triclinic Mg1 O12 W4 [No. 1] / r²SCAN+U and HSE06 / largest shear thickness coupling k2: 14.4 % / largest clamped film e31f: 2.49 C/m² / largest harvesting figure: 15.9 GPa
orthorhombic Hf1 Mg1 S5 Sr2 [No. 36] / DFT-r2SCAN / largest shear thickness coupling k2: 2.6 % / largest clamped film e31f: 0.25 C/m² / largest harvesting figure: 0.46 GPa
monoclinic Ge1 N1 O2 [No. 6] / r²SCAN+rVV10 and r²SCAN / largest shear thickness coupling k2: 7.3 % / largest clamped film e31f: 0.23 C/m² / largest harvesting figure: 1.1 GPa
RbCd(CO3)F [P-6c2] / DFT-r2SCAN / largest shear thickness coupling k2: 0.0 % / largest clamped film e31f: 0.03 C/m² / largest harvesting figure: 0.01 GPa
monoclinic Lu15 O24 Sc1 [No. 5] / DFT-r2SCAN / largest shear thickness coupling k2: 0.0 % / largest clamped film e31f: 0.04 C/m² / largest harvesting figure: 0.01 GPa
ZnInAsTe [R3m] / r²SCAN+rVV10 and r²SCAN / largest shear thickness coupling k2: 0.1 % / largest clamped film e31f: 0.07 C/m² / largest harvesting figure: 0 GPa
hexagonal P1 Sr1 [No. 189] / r²SCAN+rVV10 and r²SCAN / largest shear thickness coupling k2: 0.4 % / largest clamped film e31f: 0.14 C/m² / largest harvesting figure: 0.2 GPa
tetragonal Ca1 O2 S1 Sn1 [No. 99] / DFT-r2SCAN / largest shear thickness coupling k2: 2.7 % / largest clamped film e31f: 0.26 C/m² / largest harvesting figure: 0.71 GPa
rhombohedral As2 Fe3 Ti2 [No. 160] / DFT-r2SCAN / largest shear thickness coupling k2: 0.5 % / largest clamped film e31f: 0.64 C/m² / largest harvesting figure: 0.82 GPa
GeTa2O6 [Cc] / DFT-r2SCAN / largest shear thickness coupling k2: 3.0 % / largest clamped film e31f: 0.57 C/m² / largest harvesting figure: 1.4 GPa
monoclinic Co1 Cu1 F6 Sr1 [No. 5] / r²SCAN+U and HSE06 / largest shear thickness coupling k2: 6.2 % / largest clamped film e31f: 0.43 C/m² / largest harvesting figure: 3.0 GPa
hexagonal As1 Sr1 [No. 187] / r²SCAN+rVV10 and r²SCAN / largest shear thickness coupling k2: 1.6 % / largest clamped film e31f: 0.25 C/m² / largest harvesting figure: 0.78 GPa